Simulation summary

compound & case & method & remark & result \\
\hline
Al occupying Ru sites at an asymmetric grain boundary in CsCl-type RuAl (Σ = 27, misorientation 35.4°, boundary planes (1 $\bar{4}$ 1) and ($\bar{1}$1 $\bar{4}$ 5)) & most stable configuration found, antisite areal density 3.53 nm⁻² & r2SCAN + Landauer transport & this method missed its lab check on pure metals' clean boundaries & resistance–area product (RA) 1.77 fΩ m²; electron reflection coefficient R (mean), (1 $\bar{4}$ 1) side incidence 69.6 %; electron reflection coefficient R (mean), ($\bar{1}$1 $\bar{4}$ 5) side incidence 70.8 %; area-normalised Landauer conductance, G/A 0.3968 ×10¹⁵ S/m² \\
interface of fcc Al and C11b WSi$_{2}$ with Al(111) ∥ WSi$_{2}$(110) & lower crystal first, 7:3 ratio of surface cells, max. strain 2.6%, 19° between close-packed directions of adjacent crystals & PBEsol with spin–orbit coupling + Landauer transport & the same calculation in r2SCAN missed its lab check on sharp joins of pure metals; an idealized interface; sensitive to the cell, as the crystal has few channels & resistance–area product (RA) 6.68 fΩ m²; mean electron reflectivity seen from the lower Al 93.3 %; averaged electron reflection probability from the overlying WSi$_{2}$ side 31.3 %; area-normalised Landauer conductance, G/A 0.09324 ×10¹⁵ S/m² \\
hcp Ru(0001) / 7.1 C atoms per nm² / fcc Rh(111) junction & layers bottom-up, max. strain 0.3%, close-packed directions parallel & r2SCAN + Landauer transport & this method missed its lab check on sharp joins of pure metals; an idealized interface; it has moments that may be an artifact; a lower structure may exist & resistance–area product (RA) 0.528 fΩ m²; mean electron reflectivity seen from the lower Ru 44.4 %; mean electron reflection probability for incidence from the upper Rh 56.2 %; area-normalised Landauer conductance, G/A 0.9524 ×10¹⁵ S/m² \\
fcc-Ir(111)/B/fcc-Ir(111) with an interfacial B areal density of 6.9 nm⁻² & layers from bottom to top, close-packed rows in parallel, the two leads related by a twin & PBEsol with spin–orbit coupling + Landauer transport & the same calculation in r2SCAN missed its lab check on sharp joins of pure metals; an idealized interface & resistance–area product (RA) 0.736 fΩ m²; mean electron reflectivity 57.1 %; area-normalised Landauer conductance, G/A 0.7765 ×10¹⁵ S/m² \\
(32$\bar{5}$1) twin interface in hcp Ru & - & PBEsol + Landauer transport & the same calculation in r2SCAN missed its lab check & resistance–area product (RA) 0.517 fΩ m²; mean electron reflectivity 43.5 %; area-normalised Landauer conductance, G/A 0.8414 ×10¹⁵ S/m² \\
the N-terminated rock-salt TaN(111) / Al-terminated θ-CuAl2(110) junction & listed from the bottom up, matched at 7:3 surface cells, strained by up to 1.6%, each crystal's close-packed rows turned from the last one's by 17° & PBEsol + Landauer transport & the same calculation in r2SCAN missed its lab check on sharp joins of pure metals; an idealized interface; may not be converged & resistance–area product (RA) 4.82 fΩ m²; mean electron reflectivity (incidence from the lower TaN) 89.4 %; averaged electron reflection probability from the overlying CuAl$_{2}$ side 80.6 %; area-normalised Landauer conductance, G/A 0.1763 ×10¹⁵ S/m² \\
Ir(fcc)/Ta(bcc, 4 ML)/Ir(fcc) stack in the (111)/(110)/(111) orientation & layers given from bottom to top, coincidence supercell of 6:5:6 surface cells, strain ≤ 0.9%, close-packed directions rotated by 19° then 19° from one crystal to the next, leads in twin orientation & PBEsol + Landauer transport & the same calculation in r2SCAN missed its lab check on sharp joins of pure metals; an idealized interface & resistance–area product (RA) 1.41 fΩ m²; mean electron reflectivity 73.1 %; area-normalised Landauer conductance, G/A 0.5164 ×10¹⁵ S/m² \\
the Σ51 (1 1 10)[1-10] symmetric tilt grain boundary in bcc Mo & - & PBEsol + Landauer transport & the same calculation in r2SCAN missed its lab check & resistance–area product (RA) 0.582 fΩ m²; mean electron reflectivity 42.6 %; area-normalised Landauer conductance, G/A 0.7323 ×10¹⁵ S/m² \\
Σ59 (553)[1-10] symmetric tilt grain boundary in fcc Cu & - & LAK + Landauer transport & the same calculation in r2SCAN missed its lab check & resistance–area product (RA) 0.215 fΩ m²; mean electron reflectivity 19.6 %; area-normalised Landauer conductance, G/A 0.9080 ×10¹⁵ S/m² \\
the bcc Mo(110) / 7.8 N atoms per nm² / fcc Cu(111) junction & listed from the bottom up, matched at 11:14 surface cells, strained by up to 1.7%, each crystal's close-packed rows turned from the last one's by 4° & PBEsol + Landauer transport & the same calculation in r2SCAN missed its lab check on sharp joins of pure metals; an idealized interface & resistance–area product (RA) 1.04 fΩ m²; mean electron reflectivity seen from the lower Mo 56.3 %; mean electron reflection probability for incidence from the upper Cu 53.0 %; area-normalised Landauer conductance, G/A 0.5231 ×10¹⁵ S/m² \\
Σ9 (111)/(-1-15)[1-10] asymmetric tilt grain boundary in fluorite NiSi2 & - & PBEsol + Landauer transport & the same calculation in r2SCAN missed its lab check on pure metals' clean boundaries; a lower structure may exist & resistance–area product (RA) 4.84 fΩ m²; electron reflection coefficient R (mean), (111) side incidence 75.1 %; electron reflection coefficient R (mean), ($\bar{1}$$\bar{1}$5) side incidence 72.8 %; area-normalised Landauer conductance, G/A 0.1528 ×10¹⁵ S/m² \\
Σ5 (001) twist grain boundary in fcc Au & - & PBEsol + Landauer transport & the same calculation in r2SCAN missed its lab check & resistance–area product (RA) 0.267 fΩ m²; mean electron reflectivity 18.7 %; area-normalised Landauer conductance, G/A 0.7025 ×10¹⁵ S/m² \\